vacuum-separated HfO2 (001) slab containing 3 cation planes and constructed from the non-centrosymmetric orthorhombic structure (space group Pca2_1), polar axis c, with 1 × (OH⁻ added on the positive face and H⁺ added on the negative face) per 26 Å² cell | r2SCAN on r2SCAN+rVV10 geometries (remark: not checked against measurements) | surface energy (mean of both faces, relative to the crystal and free H2O at 0 K): 1.35 J/m2 | energy relative to the bulk monoclinic (P21/c) phase and free H2O at 0 K: 798.9 meV per cation | energy of the crystal that it was cut from relative to the bulk monoclinic (P21/c) phase: 61.7 meV per cation | energy change from the bare film (per pair of charges put on the faces, taking up H2O, negative if favorable): -3.549 eV
cubic-derived (Fm-3m) ZrO2 (100) film with 6 layers of metal ions and vacuum on both sides, bare, held to its symmetry | LDA on r2SCAN+rVV10 geometries (remark: not checked against measurements; keeps its phase only while its symmetry is held) | surface energy (mean of both faces): 2.50 J/m2 | energy relative to the bulk monoclinic (P21/c) phase: 766.4 meV per cation | magnitude of the difference between its faces' vacuum levels: 0.00 eV